First-principles data

When hole transport in orthorhombic AgAlO2 is calculated with HSE06+SOC, the peak relaxation-time-normalized power factor at 300 K is 11 ×10¹⁰ W/(m K² s), the peak relaxation-time-normalized power factor at 600 K is 20 ×10¹⁰ W/(m K² s) and the peak relaxation-time-normalized power factor at 900 K is 21 ×10¹⁰ W/(m K² s).

When negative charge carriers (e⁻) in BF4Li [P3_121, #152] is calculated with HSE06+SOC, the S (900 K, doping 1e+18 cm⁻³) is -592 μV/K, the S (900 K, doping 1e+19 cm⁻³) is -395 μV/K, the S (900 K, doping 1e+20 cm⁻³) is -205 μV/K and the S (900 K, doping 1e+21 cm⁻³) is -62 μV/K.

When CrSe4Te [C2/m, #12] (for T = 300 K) is calculated with r2SCAN+rVV10, the median heat-carrier speed in the most thermally conductive direction is 1.9 km/s and the median τph (heat carriers, highest-κ direction) is 17 ps.

We ran r2SCAN meta-GGA on O2Pb [C2/m, #12] (for T = 600 K) and found that its cubic-to-harmonic force ratio in percent at classical thermal displacements is 24, its % of heat-carrying phonon scattering from 4ph processes is 15 and its coherences' conductivity κC as a percentage of total lattice thermal conductivity is 9.